{"compound": "a-In-Zn-O (cation ratio In:Zn = 5:1)", "system": "O atom (neighbours In at 2.12 Å (which has 5 O), In at 2.13 Å (5 O), Zn at 2.21 Å (5 O), In at 2.36 Å (6 O); 2.03 Å from the defect) at an O vacancy holding one H (charge +1; as H on metal; the missing O was bonded to 4 In; nearest metals In at 2.0 Å, In at 2.3 Å, In at 2.5 Å, In at 2.9 Å and Zn at 3.4 Å)", "method": "LAK ΔSCF on r2SCAN geometries", "remark": "not checked against measurements; a learned potential made the glass; without the cell's charged background, about 0.2 eV higher per unit of positive charge", "O 1s core-level binding energy shift relative to the O average in the defect-free film [eV]": -0.14}
{"compound": "amorphous In-Zn oxide (In:Zn = 1:2)", "system": "O atom (neighbours Zn at 2.01 Å (which has 4 O), Zn at 2.01 Å (5 O), In at 2.14 Å (6 O), In at 2.22 Å (6 O); 3.49 Å from the defect) at an O vacancy holding one H (charge +1; as H on metal; the missing O was bonded to 2 In and 2 Zn; nearest metals Zn at 1.9 Å, In at 2.1 Å, In at 2.2 Å, Zn at 2.7 Å and Zn at 3.4 Å)", "method": "LAK ΔSCF on r2SCAN geometries", "remark": "not checked against measurements; a learned potential made the glass; includes a lasting rearrangement of the glass; without the cell's charged background, about 0.2 eV higher per unit of positive charge", "O 1s core-level binding energy shift relative to the O average in the defect-free film [eV]": -0.23}
{"compound": "InGaZnO4 in a low-density amorphous state at 5.24 g/cm³", "system": "O atom (neighbours Ga at 1.86 Å (which has 3 O), Zn at 1.99 Å (4 O), In at 2.09 Å (5 O); 2.78 Å from the defect) at an O vacancy (charge 0; the missing O was bonded to 2 Ga and 1 Zn; nearest metals Ga at 1.3 Å, Ga at 1.5 Å, Zn at 3.1 Å, Ga at 3.9 Å and In at 3.9 Å)", "method": "LAK ΔSCF on r2SCAN geometries", "remark": "not checked against measurements; a learned potential made the glass", "O 1s core-level binding energy shift relative to the O average in the defect-free film [eV]": -0.48}
{"compound": "SiO2-on-silicon system with (110) substrate orientation", "system": "O atom (bonded to 1 Si at 1.60 Å and 1 P at 1.61 Å with an angle of 146°; bonded to the added P; 2.9 Å into the amorphous SiO2 from the interface) at a Si dangling bond (backed by three O) with P in place of the Si (charge 0; 4.3 Å into the amorphous SiO2 from the interface) in a stack", "method": "r2SCAN ΔSCF on HSE06 geometries", "remark": "atoms' shifts narrowly missed their lab check; one small model of the interface", "ΔBE (O 1s, same atom, with defect minus without) [eV]": 0.00}